{"compound": "near-interface Si-O bond (regular, non-defective) in the SiO₂/Si₀.₇₅Ge₀.₂₅(001) stack, Si₀.₇₅Ge₀.₂₅ strained to Si", "system": "0.8 Å into the amorphous SiO2 from interface 1, total charge 0, reaction: among the atoms of Si-O + HCl, a step that breaks Cl-H and forms Si-Cl and O-H", "method": "RPBE", "remark": "one path at one site in one model; not checked against measurements", "energy of the initial state relative to the neutral site alone and HCl in the gas [eV]": 1.35, "energy of the final state relative to the neutral site alone and HCl in the gas [eV]": 2.48}
{"compound": "4H-SiC", "space_group": "P63mc", "system": "Be on Si's site next to Cl on C's site, 4H polytype, charge +1, on the C site with 4 Si at 1.89 Å and the Si site with 4 C at 1.89 to 1.90 Å, atom: C with 1 Be at 1.80 Å and 3 Si at 1.85 Å, 1.8 Å from the defect", "method": "PBEsol ΔSCF on r2SCAN geometries", "remark": "such values missed their lab check", "core-level C 1s binding-energy shift (relative to the same site in the perfect crystal) [eV]": -0.44, "core-level C 1s binding-energy shift (relative to the mean over C's sites in the perfect crystal) [eV]": -0.41}
{"compound": "uncoated wurtzite-phase ZnO (101̄0)", "system": "ordered monolayer of the alcohol C8H18O (R-OH → RO* + H*, R = octyl, H* on a surface anion), coverage 3.98 molecules nm⁻², 2 per surface cell", "method": "BEEF-vdW on rev-vdW-DF2 geometries", "remark": "not checked against measurements; protons moved, so the layer isn't quite the equation's product", "reaction energy per molecule (from the uncoated surface and the gas, negative if favourable) [eV]": -1.59}
{"compound": "carbon substituting for oxygen together with added hydrogen near the amorphous Al₂O₃/amorphous InGa₃Zn₂O₈ interface", "system": "d_int = 1.0 Å (in a-InGa₃Zn₂O₈, from interface #1)", "method": "HSE06", "remark": "one site in one model; includes a wider rearrangement of the stack; an unsure charge correction; the passivant doesn't stay bonded at the defect; its depth differs with its charge; not checked against measurements", "passivation reaction energy (negative if exothermic) exchanging atoms with H2 molecules (Fermi level at mid-gap of amorphous InGa3Zn2O8) [eV]": -2.01}